First-principles data

At the r2SCAN+rVV10 level, a free-standing (001) film of 2 cation layers cut from tetragonal (P42/nmc) HfO2 (indexed on a 3.6 × 3.6 × 5.2 Å cell, in-plane lattice relaxed, with areas as cut, bare, held to its symmetry) (remark: this method missed its lab check; keeps its phase only while its symmetry is held) shows an interlayer relaxation between cation layers 1 and 2 relative to the bulk (numbered from the surface, averaged over both faces) of -7.4 %.
According to r2SCAN+rVV10, a freestanding (-101)-oriented monoclinic Hf0.5Zr0.5O2 (P21/c) thin film with a thickness of 8 cation layers (Hf and Zr in alternate planes, with 2 × (O replaced by 2 F) on each face per 35 Å² cell) (remark: not checked against measurements) has an interlayer relaxation between cation layers 1 and 2 relative to the bulk (numbered from the surface, averaged over both faces) of 0.3 %, an interlayer relaxation between cation layers 2 and 3 relative to the bulk (numbered from the surface, averaged over both faces) of 0.8 %, an interlayer relaxation between cation layers 3 and 4 relative to the bulk (numbered from the surface, averaged over both faces) of 0.1 % and an interlayer relaxation between cation layers 4 and 5 relative to the bulk (numbered from the surface, averaged over both faces) of 0.6 %.
According to r2SCAN+rVV10, an unsupported 6-cation-layer ZrO2 (110) slab cleaved from the tetragonal P42/nmc phase (indexed on a 3.6 × 3.6 × 5.2 Å cell, with 2 HF taken up on each face per 26 Å² cell) (remark: not checked against measurements) has an interlayer relaxation between cation layers 1 and 2 relative to the bulk (numbered from the surface, averaged over both faces) of 0.3 %, an interlayer relaxation between cation layers 2 and 3 relative to the bulk (numbered from the surface, averaged over both faces) of -0.2 % and an interlayer relaxation between cation layers 3 and 4 relative to the bulk (numbered from the surface, averaged over both faces) of 0.0 %.